Computed values

| formula | symmetry | system | method | remark | result |
|---|---|---|---|---|---|
| CdHgS₂ (11-20) surface | P3m1, no. 156 | 6.3 Å thick film | LDA | - | ionization energy 6.17 eV |
| CsKSe | F-43m, no. 216 | - | SevenNet-0 (machine-learned potential) | - | formation energy -1.07 eV atom⁻¹ |
| Cl<sub>3</sub>Cs<sub>2</sub>F<sub>3</sub>Pt | Fmm2, No. 42 | neutral Cl antisite on the Pt site, periodic cell with 36 atoms | r²SCAN | doubtful: the cell's symmetry or starting geometry may have kept it from a lower structure | maximum spin magnetic moment on a single atom 0.350 μ_B |
| MnZnF₂Cl₂ (100) surface | Cmmm, no. 65 | 10.2 Å thick film | PBEsol | - | maximum spin magnetic moment on a single atom 3.929 μ_B |
| GeSi₂ (100) surface | C2/m, no. 12 | d_slab = 11.7 Å, hydrogen termination | PBE0@PBE | - | E_vac − E_CBM 3.02 eV |
| Tl₃Al₃Se₅Te | Cm, no. 8 | - | HSEsol | - | calculated width of the largest electronic gap close to EF 1.151 eV; calculated electronic gap between occupied and empty levels 1.151 eV |
| Si₂CGe | Cm, no. 8 | - | PBE | - | volume 15.3 Å3/atom |
| Cu₂InAlO₄ | R-3m, no. 166 | substitutional Cd on the In site (Cd_In), substituted fraction x = 1/4 | PBEsol | - | unit-cell parameter a 3.064 Å; cell parameter along the c axis 34.71 Å; average nearest-neighbor distance at the 6-coordinate dopant site 2.212 Å; relative change in mean atomic volume -0.025 % |